a mean-field microkinetic model on r2SCAN+rVV10//rev-vdW-DF2 (worse than guessing on published processes) gives thermal ALD of Ir on Ir(211) from Ir(cod)Cp, then HCOOH (doses: 10 Pa for 2 s then 100 Pa for 10 s, with 5 s purges, cod: 1,5-cyclooctadiene) (remark: this model missed its lab check; every site acts as a step edge in the model; the model has no sink for the precursor's carbon, so any that stays limits growth; no growth of Ir, with solid C favoured; that may be false, as this functional puts deposition too far uphill) a net Ir growth per cycle (100 °C) of 0.00 atoms/nm², a net Ir growth per cycle (200 °C) of 0.00 atoms/nm² and a net Ir growth per cycle (300 °C) of 0.00 atoms/nm².